{"compound": "additional F atom in a-Cu₅₀Ta₅₀", "system": "averaged over cells, excluding ZPE", "method": "PBEsol on rescaled r²SCAN geometries", "remark": "not checked against measurements; for H in metallic glasses such barriers are mostly above the measured ones; a learned potential made the glass", "overall activation barrier per atom for permeation from F₂ in the gas phase [eV]": -0.77, "activation energy for diffusion Q_d [eV]": 1.48}
{"compound": "additional N atom in a-TaC", "system": "one simulation cell, top saddle of the lowest-energy percolating diffusion path, with C at 1.35 Å, Ta at 2.01 Å and Ta at 2.06 Å, ZPE neglected", "method": "RPBE on rescaled r²SCAN geometries", "remark": "not checked against measurements; a cell of the glass isn't fully settled; the settled glass's own saddles weren't calculated, which makes the barrier unsure; an unconverged hop may be higher; for H in metallic glasses such barriers are mostly above the measured ones; a learned potential made the glass", "overall activation barrier per atom for permeation from N₂ in the gas phase [eV]": 2.05, "activation energy for diffusion Q_d [eV]": 2.92}
{"compound": "an extra He atom in amorphous MoN", "system": "in one cell, at the highest saddle of the easiest endless path, with nearby atoms Mo 1.77, N 1.93, Mo 2.24 Å away, without zero-point energy", "method": "RPBE on rescaled r²SCAN geometries", "remark": "not checked against measurements; for H in metallic glasses such barriers are mostly above the measured ones; a learned potential made the glass", "permeation barrier per He atom with respect to He gas [eV]": 4.13, "activation energy for diffusion Q_d [eV]": 2.80}
{"compound": "additional H atom in a-Ru₃₇Ta₃₇N₂₆", "system": "one model cell, saddle point controlling the easiest unbounded migration path, neighbouring Ru (1.68, 1.69 Å) and Ta (1.89 Å), no ZPE", "method": "PBEsol on rescaled r²SCAN geometries", "remark": "not checked against measurements; for H in metallic glasses such barriers are mostly above the measured ones; a learned potential made the glass", "overall activation barrier per atom for permeation from H₂ in the gas phase [eV]": 0.34, "activation energy for diffusion Q_d [eV]": 0.83}
{"compound": "additional F atom in a-Ru₇₀Ta₃₀", "system": "in one cell, at the highest saddle of the easiest endless path, with nearby atoms Ru 2.06, Ta 2.07, Ru 2.17, Ta 2.61 Å away, without zero-point energy", "method": "r2SCAN meta-GGA", "remark": "not checked against measurements; an unconverged hop may be higher; for H in metallic glasses such barriers are mostly above the measured ones; a learned potential made the glass", "overall activation barrier per atom for permeation from F₂ in the gas phase [eV]": -0.36, "activation energy for diffusion Q_d [eV]": 1.77}
{"compound": "additional Cl atom in a-Ti₄₂C₁₇N₄₁", "system": "in one cell, at the highest saddle of the easiest endless path, with nearby atoms Ti 2.21, Ti 2.30, Ti 2.33, C 2.36 Å away, without zero-point energy", "method": "RPBE on rescaled r²SCAN geometries", "remark": "not checked against measurements; an unconverged hop may be higher; for H in metallic glasses such barriers are mostly above the measured ones; a learned potential made the glass", "overall activation barrier per atom for permeation from Cl₂ in the gas phase [eV]": 2.86}
{"compound": "an extra N atom in amorphous Ta75Si25", "system": "in one cell, at the highest saddle of the easiest endless path, with nearby atoms Si 1.82, Ta 2.12, Ta 2.14, Ta 2.36, Ta 2.44, Ta 2.65 Å away, without zero-point energy", "method": "PBEsol on rescaled r²SCAN geometries", "remark": "not checked against measurements; for H in metallic glasses such barriers are mostly above the measured ones; a learned potential made the glass", "overall activation barrier per atom for permeation from N₂ in the gas phase [eV]": -0.69}
{"compound": "additional B atom in a-Ti₃₅Al₁₅N₅₀", "system": "averaged over cells, excluding ZPE", "method": "r2SCAN meta-GGA", "remark": "not checked against measurements; the glass itself settled at a saddle, which makes this unsure; a cell of the glass isn't fully settled; the settled glass's own saddles weren't calculated, which makes the barrier unsure; for H in metallic glasses such barriers are mostly above the measured ones; a learned potential made the glass", "permeation activation energy per atom, referred to the α-rhombohedral B reference state [eV]": 2.53}
{"compound": "additional N atom in a-Ti₃₅Al₁₅N₅₀", "system": "single-cell result, rate-determining transition state of the easiest path percolating through the periodic cell, local environment Al 1.87, Ti 1.87, Ti 2.30, Ti 2.36 Å, without zero-point energy", "method": "RPBE on rescaled r²SCAN geometries", "remark": "not checked against measurements; an unconverged hop may be higher; exchange with the host's own atoms wasn't searched, and may be easier; for H in metallic glasses such barriers are mostly above the measured ones; a learned potential made the glass", "overall activation barrier per atom for permeation from N₂ in the gas phase [eV]": 2.21, "activation energy for diffusion Q_d [eV]": 3.50}
{"compound": "additional O atom in a-Mo₃₆Si₁₈N₄₆", "system": "averaged over cells, excluding ZPE", "method": "PBEsol on rescaled r²SCAN geometries", "remark": "not checked against measurements; the glass itself settled at a saddle, which makes this unsure; for H in metallic glasses such barriers are mostly above the measured ones; a learned potential made the glass", "per-atom permeation barrier with respect to gaseous triplet O₂ [eV]": -0.30}
{"compound": "additional Cl atom in a-W₂N", "system": "averaged over cells, excluding ZPE", "method": "PBEsol on rescaled r²SCAN geometries", "remark": "not checked against measurements; a cell of the glass isn't fully settled; the settled glass's own saddles weren't calculated, which makes the barrier unsure; an unconverged hop may be higher; the glass itself settled at a saddle, which makes this unsure; leaves out a cell with no converged saddle; for H in metallic glasses such barriers are mostly above the measured ones; a learned potential made the glass", "overall activation barrier per atom for permeation from Cl₂ in the gas phase [eV]": 3.71}
{"compound": "additional H atom in a-Ta₄N", "system": "without zero-point correction, top of the lowest-barrier long-range migration path in one cell, tantalum neighbors at 1.83, 1.92 and 1.95 Å", "method": "PBEsol on rescaled r²SCAN geometries", "remark": "not checked against measurements; for H in metallic glasses such barriers are mostly above the measured ones; a learned potential made the glass", "overall activation barrier per atom for permeation from H₂ in the gas phase [eV]": 0.00, "activation energy for diffusion Q_d [eV]": 0.71}
{"compound": "additional C atom in a-W₆₄B₂₀N₁₆", "system": "in one cell, at the highest saddle of the easiest endless path, with nearby atoms B 1.57, B 1.66, W 2.07, W 2.09, W 2.18 Å away, without zero-point energy", "method": "r2SCAN meta-GGA", "remark": "not checked against measurements; a cell of the glass isn't fully settled; the settled glass's own saddles weren't calculated, which makes the barrier unsure; an unconverged hop may be higher; for H in metallic glasses such barriers are mostly above the measured ones; a learned potential made the glass", "activation energy for carbon permeation per atom, relative to diamond [eV]": 2.17, "activation energy for diffusion Q_d [eV]": 2.44}
{"compound": "additional B atom in a-Ru₅₀Ta₅₀", "system": "in one cell, at the highest saddle of the easiest endless path, with nearby atoms Ru 2.02, Ru 2.09, Ta 2.24, Ta 2.26, Ta 2.28, Ta 2.74, Ta 2.84 Å away, without zero-point energy", "method": "PBEsol on rescaled r²SCAN geometries", "remark": "not checked against measurements; a learned potential made the glass", "permeation activation energy per atom, referred to the α-rhombohedral B reference state [eV]": 0.38, "activation energy for diffusion Q_d [eV]": 1.74}
{"compound": "additional Ar atom in a-TiN", "system": "averaged over cells, excluding ZPE", "method": "PBEsol on rescaled r²SCAN geometries", "remark": "not checked against measurements; leaves out a cell with no converged saddle; for H in metallic glasses such barriers are mostly above the measured ones; a learned potential made the glass", "permeation barrier per Ar atom with respect to Ar gas [eV]": 7.06}
{"compound": "an extra Cl atom in amorphous Ru70Ta30", "system": "in one cell, at the highest saddle of the easiest endless path, with nearby atoms Ru 2.22, Ta 2.30, Ta 2.42, Ru 2.44, Ru 2.61, Ta 2.77, Ta 2.79 Å away, without zero-point energy", "method": "PBEsol on rescaled r²SCAN geometries", "remark": "not checked against measurements; for H in metallic glasses such barriers are mostly above the measured ones; a learned potential made the glass", "overall activation barrier per atom for permeation from Cl₂ in the gas phase [eV]": 2.86}
{"compound": "an extra B atom in amorphous TiSi", "system": "in one cell, at the highest saddle of the easiest endless path, with nearby atoms Si 1.97, Si 1.98, Ti 2.14, Ti 2.15, Ti 2.45 Å away, without zero-point energy", "method": "r2SCAN meta-GGA", "remark": "not checked against measurements; for H in metallic glasses such barriers are mostly above the measured ones; a learned potential made the glass", "permeation activation energy per atom, referred to the α-rhombohedral B reference state [eV]": 1.24, "activation energy for diffusion Q_d [eV]": 2.04}
{"compound": "an extra N atom in amorphous Al60Ti40", "system": "in one cell, at the highest saddle of the easiest endless path, with nearby atoms Al 1.90, Al 1.95, Ti 1.95, Ti 2.18 Å away, without zero-point energy", "method": "r2SCAN meta-GGA", "remark": "not checked against measurements; for H in metallic glasses such barriers are mostly above the measured ones; a learned potential made the glass", "overall activation barrier per atom for permeation from N₂ in the gas phase [eV]": -1.05, "activation energy for diffusion Q_d [eV]": 1.91}
{"compound": "additional O atom in a-NbN", "system": "in one cell, at the highest saddle of the easiest endless path, with nearby atoms Nb 2.09, Nb 2.13, Nb 2.21, Nb 2.29, Nb 2.36 Å away, without zero-point energy", "method": "PBEsol on rescaled r²SCAN geometries", "remark": "not checked against measurements; a cell of the glass isn't fully settled; the settled glass's own saddles weren't calculated, which makes the barrier unsure; for H in metallic glasses such barriers are mostly above the measured ones; a learned potential made the glass", "per-atom permeation barrier with respect to gaseous triplet O₂ [eV]": -1.30, "activation energy for diffusion Q_d [eV]": 2.72}
{"compound": "additional B atom in a-Ti₆₀Ni₄₀", "system": "in one cell, at the highest saddle of the easiest endless path, with nearby atoms Ni 1.96, Ni 2.10, Ti 2.18, Ti 2.26, Ti 2.28, Ti 2.44, Ti 2.51 Å away, without zero-point energy", "method": "r2SCAN meta-GGA", "remark": "not checked against measurements; a learned potential made the glass", "permeation activation energy per atom, referred to the α-rhombohedral B reference state [eV]": 0.31, "activation energy for diffusion Q_d [eV]": 1.45}
{"compound": "additional H atom in a-Ru₇₀Ta₃₀", "system": "averaged over cells, excluding ZPE", "method": "RPBE on rescaled r²SCAN geometries", "remark": "the same calculation in r2SCAN missed its lab check on diffusion barriers; for H in metallic glasses such barriers are mostly above the measured ones; a learned potential made the glass", "overall activation barrier per atom for permeation from H₂ in the gas phase [eV]": 0.47, "activation energy for diffusion Q_d [eV]": 0.51}
{"compound": "an extra C atom in amorphous Ti35Al15N50", "system": "in one cell, at the highest saddle of the easiest endless path, with nearby atoms N 1.81, Ti 2.00, Ti 2.02, Ti 2.06, Ti 2.19, Ti 2.24 Å away, without zero-point energy", "method": "RPBE on rescaled r²SCAN geometries", "remark": "not checked against measurements; an unconverged hop may be higher; for H in metallic glasses such barriers are mostly above the measured ones; a learned potential made the glass", "activation energy for carbon permeation per atom, relative to diamond [eV]": 2.97}
{"compound": "additional Cl atom in a-Ta₅₀N₃₂O₁₈", "system": "in one cell, at the highest saddle of the easiest endless path, with nearby atoms Ta 2.30, Ta 2.33, Ta 2.45, N 2.48, N 2.62, Ta 2.65, Ta 2.90 Å away, without zero-point energy", "method": "RPBE on rescaled r²SCAN geometries", "remark": "not checked against measurements; a cell of the glass isn't fully settled; the settled glass's own saddles weren't calculated, which makes the barrier unsure; an unconverged hop may be higher; for H in metallic glasses such barriers are mostly above the measured ones; a learned potential made the glass", "overall activation barrier per atom for permeation from Cl₂ in the gas phase [eV]": 3.57}
{"compound": "additional O atom in a-WSi₂", "system": "one model cell, saddle point controlling the easiest unbounded migration path, neighbouring Si (1.71, 1.97 Å) and W (2.24 Å), no ZPE", "method": "r2SCAN meta-GGA", "remark": "not checked against measurements; the glass itself settled at a saddle, which makes this unsure; for H in metallic glasses such barriers are mostly above the measured ones; a learned potential made the glass", "per-atom permeation barrier with respect to gaseous triplet O₂ [eV]": -0.31}
{"compound": "additional He atom in a-Ta₄N₅", "system": "in one cell, at the highest saddle of the easiest endless path, with nearby atoms N 1.95, N 1.96, Ta 2.15, N 2.19, N 2.23, Ta 2.28, Ta 2.63, Ta 2.71 Å away, without zero-point energy", "method": "RPBE on rescaled r²SCAN geometries", "remark": "not checked against measurements; a cell of the glass isn't fully settled; the settled glass's own saddles weren't calculated, which makes the barrier unsure; for H in metallic glasses such barriers are mostly above the measured ones; a learned potential made the glass", "permeation barrier per He atom with respect to He gas [eV]": 3.16, "activation energy for diffusion Q_d [eV]": 2.11}
{"compound": "additional C atom in a-Ir₄₅Ta₅₅", "system": "in one cell, at the highest saddle of the easiest endless path, with nearby atoms Ta 2.05, Ir 2.06, Ta 2.08, Ta 2.16 Å away, without zero-point energy", "method": "PBEsol on rescaled r²SCAN geometries", "remark": "not checked against measurements; for H in metallic glasses such barriers are mostly above the measured ones; a learned potential made the glass", "activation energy for carbon permeation per atom, relative to diamond [eV]": 1.50, "activation energy for diffusion Q_d [eV]": 3.32}